r²SCAN+rVV10 predicts that polar orthorhombic (Pca21) HfO2 with Sr on 3.12% of the cation sites, compensating vacancies on 1.56% of the O sites and uncompensated vacancies on 1.56% of the O sites (stress-free, one quasi-random Hf31SrO62 cell, uniform polarization reversal with oxygen crossing the cation planes, through Pbcm) has a mean anion shift relative to the cation sublattice of 0.693 Å and a path-averaged effective charge of an anion of -2.04 e.
r²SCAN+rVV10 predicts that the polar o-phase of ZrO2 (Pca2₁) ((011) film at -1% biaxial strain, uniform polarization reversal with oxygen crossing the cation planes, through Pbcm) has a mean anion shift relative to the cation sublattice of 0.679 Å and a path-averaged effective charge of an anion of -2.01 e.